DFT results

According to PBE0-D3(BJ) on r2SCAN+rVV10 geometries, the reaction Si-N + H2O → Si-OH + H-N of one molecule with one Si-N bond in vitreous Si₂N₂O (at one 1.75 Å bond picked as typical, with the attacked Si bonded to 4 N, and the leaving N to 3 Si at angles of 90° and 151° to the bond) (remark: not checked against measurements; a learned potential made the glass; other bonds change too) has an initial-state energy (molecule next to the bond) referenced to the free gas and the bare glass of 0.04 eV.
At the r2SCAN level, a F_O-Sn_Hf pair in monoclinic HfO₂ (charge -1, on the O site with 3 Hf at 2.04 to 2.14 Å) (remark: such values missed their lab check) shows an initial-state chemical shift of the oxygen 1s binding energy for one atom 3.2 Å from the centre of the defect, referenced to the perfect lattice of -0.08 eV, a ΔE_B(O 1s) relative to the perfect crystal (initial state, mean of 2 atoms 3.4 Å from the defect centre) of -0.21 eV, an initial-state chemical shift of the oxygen 1s binding energy for one atom 3.5 Å from the centre of the defect, referenced to the perfect lattice of -0.25 eV, a ΔE_B(O 1s) relative to the perfect crystal (initial state, mean of 2 atoms 3.6 Å from the defect centre) of -0.08 eV, an initial-state chemical shift of the oxygen 1s binding energy for one atom 4.5 Å from the centre of the defect, referenced to the perfect lattice of -0.37 eV and an initial-state chemical shift of the oxygen 1s binding energy for one atom 5.0 Å from the centre of the defect, referenced to the perfect lattice of -0.39 eV.
According to HSE06, a Zn_In center in ZnGaInO₄ [P2/m, monoclinic] (with its cations ordered, in its lowest form at each charge) (remark: the supercell may bias an open shell's anisotropy; not checked against measurements) has a slope of the defect formation energy versus biaxial strain in the (001) plane (tensile positive) for charge state 0 of 95 meV/% and a strain derivative of the defect formation energy under uniaxial tension along [100], charge state 0 of 15 meV/%.
At the optB88-vdW//rev-vdW-DF2 level, the ring-opening step cyclo[CCHCHCHCH]* -> CHCHCHCHC* on the Rh(111) surface (remark: the same calculation in rev-vdW-DF2 missed its lab check) shows a reaction barrier measured from the adsorbed reactant of 0.90 eV.